We ran r²SCAN+U on Ru2NiSr6O12 [#12] and found that its electric field gradient V_zz at Ni is -5.11 ×10²¹ V/m², its electric field gradient asymmetry η at the nickel nucleus is 0.01, its size of the Ni NMR quadrupolar coupling C_Q is 20.0 MHz, its position of the highest-frequency peak in the nickel NQR spectrum is 10.0 MHz, its electric field gradient V_zz at Ru is 0.80 ×10²¹ V/m² and its electric field gradient asymmetry η at the ruthenium nucleus is 0.92.